Calculated properties

triclinic MgCdSn2P2As2 (P1) by DFT (PBEsol) => average volume per atom 26 Å3/atom